Hf₂Mo₂N (P4/mmm, tetragonal) by r2SCAN meta-GGA => atomic volume 15.0 A^3/atom